Mg₂LaTaO₆ in R3̄, no. 148, +3% uniaxial strain along [11-20] / PET-MAD-S 1.6 (machine-learned potential) / energy relative to the unstrained structure: 7.737 meV per atom / longitudinal stress in uniaxial tension (+) or compression (−): 6.512 GPa
HfTiCu in P4/nmm, no. 129, +0.75% biaxial strain in the (110) plane / PET-MAD-S 1.6 (machine-learned potential) / energy relative to the unstrained structure: 0.969 meV per atom / average in-plane normal stress (+ tensile, − compressive): 1.246 GPa